Simulation summary

PBEsol ΔSCF on r2SCAN geometries predicts that Hf on La's site next to interstitial O in hexagonal La2O3 (P-3m1) (charge -1, atom: Hf with 5 O at 1.95 to 2.20 Å, part of the defect) (remark: such values missed their lab check, which had only other elements; the frozen core may make Hf's shifts 10 to 20% too large) has a Hf 4f XPS chemical shift vs. Hf on the La site (q = +1) of -0.68 eV.

GGA-PBEsol gives a complex of the C interstitial and a Si vacancy in TiSi2 (#70) (a < b < c) (remark: not checked against measurements) a formation energy relative to the C_Si substitution of 0.11 eV, a formation energy relative to the most stable C site in the extreme Ti-rich limit, where a native defect has zero formation energy of 0.45 eV, a formation energy relative to the most stable C site in the extreme Si-rich limit, where a native defect has zero formation energy of 2.21 eV and a formation energy relative to the most stable C site, at the midpoint of the chemical potential range of 1.33 eV.

optB88-vdW//rev-vdW-DF2 predicts that the reaction N2O* → NO* + N* on Rh(111) precovered with 3.0 PF3 per nm² (1.01 nm² cell) (remark: the same calculation in rev-vdW-DF2 missed its lab check on clean surfaces' barriers; the saddle is mainly another motion than the bond's breaking) has a forward barrier E_a,fwd, referenced to the adsorbed reactant of 0.18 eV, a reverse barrier referenced to the products adsorbed separately of 2.00 eV, an apparent activation barrier, referenced to the gas-phase reactant of -0.39 eV and a change in transition-state energy from the clean surface, with both energies relative to the gas of -0.01 eV.

GGA-PBEsol gives a 4-atom Sb cluster on bare Si(100), with buckled dimers (p(2×2)) (unreacted with the surface) (remark: the same calculation in r2SCAN+rVV10 missed its lab check) an E(heaped or upright) − E(flat-lying) of 0.71 eV.

GGA-PBEsol predicts that the band of the antisymmetric C-H stretch of CH3 bonded to Si (6 modes per cell) at the reacting site after the step O-H* + SiMe3(NMe2) → O-SiMe3* + HNMe2 on hydroxylated bixbyite Y2O3(111), with 3.1 bridging OH per nm² (1.9 nm² cell) (remark: such values missed their lab check in r2SCAN+rVV10; the product may have lower forms) has an ω_harm (intensity-weighted mean) of 3008 cm-1.

BEEF-vdW on rev-vdW-DF2 geometries predicts that an ordered monolayer of C6H6O (R-OH → RO* + ½ H2, R = phenyl) on pristine NiAl(110) (remark: not checked against measurements; a small difference, which magnifies errors) has a differential reaction energy per molecule from 3.46 to 4.33 molecules/nm² (negative = favorable) of -1.1 eV.

HSE06 ΔSCF on r2SCAN geometries predicts that an O atom (neighbours Zn at 1.99 Å (which has 5 O), Zn at 2.05 Å (4 O), In at 2.06 Å (4 O), Zn at 2.07 Å (5 O); 2.98 Å from the defect) at an O vacancy holding one H (charge +1; as H on metal; the missing O was bonded to 2 In and 2 Zn; nearest metals Zn at 1.9 Å, In at 2.3 Å, Zn at 2.6 Å, In at 2.7 Å and Zn at 3.1 Å) in a-In-Zn-O (cation ratio In:Zn = 1:2) (remark: not checked against measurements; a learned potential made the glass; without the cell's charged background, about 0.2 eV higher per unit of positive charge) has an O 1s BE shift vs. mean O BE of the defect-free film of 0.15 eV.

ωB97M-V//r2SCAN+rVV10 predicts that the etch reaction MgF2(s) + 2 CH3COOH(g) → Mg(CH3COO)2(g) + 2 HF(g) of bulk MgF2 crystal (P42/mnm) (remark: only r2SCAN+rVV10 has a lab check's verdict) has a total reaction energy per atom removed of 3.29 eV.